DFT results

formula	system	method	remark	result
cubic boron monoarsenide	Al in an interstitial position (Al_i), defect charge +1, conc. 1E20 cm-3, temp. 300 K, relaxation-time approx., w/o free-carrier scattering	r2SCAN + T-matrix and Boltzmann transport	this method missed its lab check on dopants that give free carriers; rough, as its electronic state depends on the k-points	phonon frequency at 50% cumulative lattice thermal conductivity 1.9 THz; mean free path below which phonons carry 50% of the heat 850 nm
Si-Si bond oxidation in an aqueous medium with HO2⁻ as the oxidant (silicon represented by a SiH(SiH3)2-SiH3 cluster)	3 additional explicit water molecules, 1 M etchant, stepwise oxidation	ωB97M-V/SMD//B3LYP-D4	this method missed its lab check	reactant-complex free energy at 25 °C, referenced to the free reactants 22.5 kJ/mol; ΔG‡(TS1) vs. separated reactants (Si–O formation, 25 °C) 30.5 kJ/mol; relative Gibbs energy of the intermediate (bond unbroken, 25 °C, separated reactants = 0) 13.5 kJ/mol; free energy of the second transition state (Si–O bond forming, Si–Si and O–O bonds breaking, hydrogen transfer) with respect to the isolated reactants at 25 °C 40.6 kJ/mol; Gibbs energy ΔG of the post-reactive complex relative to the reactants at infinite separation (25 °C) -481.1 kJ/mol
step from cyclo[C(CHC)CHCCHCHCH]* and O* (initial state) to cyclo[C(CHC)CCCHCHCH]* and OH* (final state) on the Ru(0001) facet	-	harmonic transition-state theory on r2SCAN+rVV10//rev-vdW-DF2	the same calculation in rev-vdW-DF2 missed its lab check on barriers; a much lower path may exist	log₁₀(k_1/s⁻¹), forward step, per site with θ = 1 for each adsorbed reactant, T = 200 °C -9.6; log₁₀(k_1/s⁻¹), forward step, per site with θ = 1 for each adsorbed reactant, T = 300 °C -5.4; log₁₀(k_1/s⁻¹), forward step, per site with θ = 1 for each adsorbed reactant, T = 400 °C -2.4; log10 of the reverse rate constant in s⁻¹ at 300 °C, per site at unit coverages 2.7
Al_Mo in Mo(110)/a-SiO2/Mo(110) (O excess of 1.8 nm⁻²)	electrode plane in contact with the oxide, interface 1, first shell of 6 Mo + 2 O, defect coverage 8.9×10¹³ cm⁻²	LAK	one site in one model	atoms-in-molecules (AIM) net charge on the aluminum atom 1.36 e